DFT results

Within optB88-vdW on rev-vdW-DF2 geometries, an ordered monolayer of the phosphonic acid C10H6F17O3P (R-PO(OH)2 → RPO3H* + ½ H2, R = 1H,1H,2H,2H-perfluorodecyl) on bare Ni(111) surface (surface density 2.75 molecules per nm², 1 in each cell) (remark: not checked against measurements; uncertain by about 0.2 μB) is found to have a spin moment change Δm_s of the FM slab on coating of 0.0 μB per molecule.
Within HISS, near-interface C_O plus H in an a-HfO2/a-InGa3Zn2O8 stack (0.1 angstroms inside the HfO2 (amorphous) from interface 1) (remark: one site in one model; includes a wider rearrangement of the stack; its depth differs with its charge; not checked against measurements) is found to have a binding energy E_b referenced to an isolated H atom, positive for a bound state, with the defect charge unchanged at +4 of 1.68 eV, a binding energy E_b referenced to an isolated H atom, positive for a bound state, with the defect charge unchanged at +2 of 2.54 eV, a binding energy E_b referenced to an isolated H atom, positive for a bound state, with the defect charge unchanged at +1 of 3.59 eV and a binding energy E_b referenced to an isolated H atom, positive for a bound state, for the Fermi level at the conduction band minimum of amorphous InGa3Zn2O8 of 2.30 eV.
The reaction Si-O + H2S → Si-SH + H-O of one molecule with one Si-O bond in BPSG (Si28B6P4O75 model, Si:B:P = 14:3:2) (minimum from a search over such bonds) was studied in r2SCAN+rVV10 (remark: barely checked against measurements; the glass is a bond-switching model; probably about 0.2 eV too low, to judge by coupled cluster on molecules; includes a lasting rearrangement of the glass), where its transition-state energy relative to the gas-phase molecule and pristine glass equals 0.98 eV.
isolated Ti(ads) on biaxially strained Cu(110) (ε = −1.5%, compressive) was studied in transition-state theory on RPBE with r2SCAN+rVV10's prefactor (remark: not checked against measurements), where its k_hop per path along the easiest direction (T = 25 °C) equals 6.8e+09 s⁻¹, its k_hop per path along the easiest direction (T = 100 °C) equals 2.3e+10 s⁻¹ and its k_hop per path along the easiest direction (T = 250 °C) equals 9e+10 s⁻¹.
An O atom (bonded to 1 B at 1.37 Å and 1 Si at 1.66 Å with an angle of 144°; bonded to the added B; 5.4 Å into the amorphous Si4O5N2 from the interface) at a Si dangling bond (backed by two N and one O) with B in place of the Si (charge 0; 4.0 Å into the amorphous Si4O5N2 from the interface) in a stack of Si4O5N2 on Si(001) was studied in HSE06 ΔSCF (remark: atoms' shifts narrowly missed their lab check; one small model of the interface), where its ΔE_B(O 1s) referenced to the average line position inside the a-Si4O5N2 layer without the defect equals 0.35 eV.
Within r2SCAN+rVV10 + spin-orbit coupling, a single-atom Ni adsorbate on free-standing monolayer 2H-WS2 at −2% biaxial strain (remark: such values missed their lab check) is found to have an E(+/0) - E_VBM of -0.27 eV, an E_CBM - E(+/0) of 2.03 eV and an ε(+1/0) − E_vac of -5.92 eV.
A C atom (in C2H5Zn; bonded to 2 H, C and Zn) of the adsorbed product of the step ZnEt2 → ZnEt* + Et* on clean Co(0001) surface (areal coverage of 1.19 per square nanometer) was studied in r2SCAN on r2SCAN+rVV10 geometries (remark: the product may have lower forms), where its ground-state partial charge on C from Bader analysis equals -0.27 e.
The etch step (*N)2SiF2 + ClF3(g) → (*N)SiF3 + *N(ClF2) (ClF3 breaking the Si-N back bond; once the site has reacted with 1 HF) on amorphous Si3N4 surface bearing 4.3 fluorine atoms and 4.3 NH groups per square nanometer (attack on the 1.72 Å bond of the Si with pre-reaction bonds to F (1.58, 1.58 Å) and N (1.72, 1.74 Å), in a cell of 1.16 nm²) was studied in r2SCAN+rVV10 (remark: its edge-sharing tetrahedra may be unusually reactive; one patch of a glass that a learned potential made; one site of one small amorphous model; the surface is metastable, as it has a lower form), where its zero-point vibrational energy (ZPVE) contribution to the reaction energy from isolated reactants to product equals 0.04 eV.
Zr segregant at the Ti-terminated Rh(111)/TiN(111) coincidence interface (one solute per 1.00 nm² of interface, lattice-matched at 16:13 surface cells with a 13.9° twist, mismatch strain of -0.4% and -0.4% taken up by TiN) was studied in DFT (r2SCAN) (remark: this method missed its lab check; an idealized interface, with no sites tried inside the TiN; the conductor would break within itself first), where its Rice-Wang strengthening energy per solute atom (positive = strengthening, negative = embrittling), solute remaining on the Rh surface equals -0.35 eV and its solute-induced change in work of separation, with the solute on the Rh side after fracture equals -0.06 J m-2.
Within r2SCAN on r2SCAN+rVV10 geometries, a C atom (in C4F5; bonded to 2 C, and to Si of the surface) of reacted hexafluorobutadiene (split into C4F5 (on Si) and F (on Si)) on Si(100)-(2×1), with one F on each dimer atom (coverage 0.85 per nm²) (remark: other products may be lower) is found to have a ground-state partial charge on C from Bader analysis of -0.25 e, a C Bader charge (core-hole state, incl. hole charge) of -1.41 e and a Bader electrons gained by the adsorbate upon core-hole creation (overestimates the charge transfer) of 0.27.
The band of the O-H stretch of hydrogen-bonded OH bonded to Si (the lower in wavenumber of 2 such; one mode per cell) at the reacting site after the step Hf-O-H* + AlMe3 → Hf-O-AlMe2* + CH4 (earlier: HfCl4 binds at O-H and loses Cl as HCl, then H2O replaces the grafted group's Cl with OH, releasing HCl (three times)) on α-cristobalite SiO2(101) with 4.9 single silanols per nm² (1.6 nm² cell) was studied in rev-vdW-DF2 (remark: such values missed their lab check in r2SCAN+rVV10; the product may have lower forms), where its harmonic wavenumber equals 2963 cm^-1.
Within DFT (r2SCAN), interface diffusion of O along the Ir(111)‖3C-SiC(111) coincidence interface (Si-terminated 3C-SiC) (4:3 coincidence cell, rotation angle 30°, SiC strained by 1.9% and 1.9%) (remark: this method missed its lab check; an idealized interface) is found to have a Q along [-101] (formation + migration) of 1.91 eV, a Q along [1-21] (formation + migration) of 1.91 eV, an activation energy difference relative to bulk diffusion, along the easiest direction of -0.95 eV and a lowest grain-boundary diffusion activation energy relative to bulk, including the segregation energy of -3.39 eV.
Si dangling bond back-bonded to two Si and one O near the Al2O3/Si(001) interface (0.6 Å into the Si from interface 2, the lower (001) face of Si against Al2O3, total charge 0, reaction: Si-F + H2O → Si-OH + HF) was studied in HSE06 + transition-state theory with a kT/h prefactor (remark: one path at one site in one model; an end point may not be fully relaxed; not checked against measurements), where its log₁₀ of the forward reaction rate (s⁻¹) including zero-point energy at 125 °C equals -11.5 and its log₁₀ of the forward reaction rate (s⁻¹) including zero-point energy at 400 °C equals -1.3.
Within hybrid DFT (HSE06), a F-for-O substitution complexed with a Nb-for-Hf substitution (F(O)–Nb(Hf)) in monoclinic HfO2 (charge +1, spin 1/2, on the O site with 3 Hf at a mean 2.08 Å, about C1 symmetry, nucleus: Hf with 7 O at 2.03 to 2.28 Å, 3.35 Å from the atom with the most spin) is found to have an integrated spin magnetization in the atom's Voronoi volume of 0.002 electrons and a d-projected spin magnetization within the atom's PAW sphere of 0.001 electrons.
A Co-for-Ga substitution (Co(Ga)) in monoclinic Ga2O3 (6-fold O-coordinated Ga site, mean distance 2.00 Å, total magnetic moment 2 μB for q = 0 and 3 μB for q = -1, metastable configuration for q = 0) was studied in DFT (r2SCAN) (remark: a lower electronic state was found; the host also self-traps holes; from an extrapolated curve; such barriers missed their lab check, and real ones can be far lower), where its classical hole-capture energy barrier from the crossing of the configuration-coordinate curves, initial charge -1 equals 0.21 eV.
An O atom (in C2H5O; bonded to C, and to 3 Zn of the surface) of the adsorbed product of the step OH* + EtOH → OEt* + H2O on hydroxylated wurtzite ZnO(0001) (5.6 bridging OH/nm²) (areal coverage of 0.92 per square nanometer) was studied in PBEsol ΔSCF on r2SCAN+rVV10 geometries (remark: the slab has an unscreened polarization field; the slab's own field lowers the top's lines by roughly 0.2 eV against the substrate's; the product may have lower forms), where its O 1s binding energy (referenced to the vacuum level of the adsorbate-free surface, calibrated to one measured line) equals 534.40 eV and its O 1s relative binding energy (substrate line set to zero) equals 0.88 eV.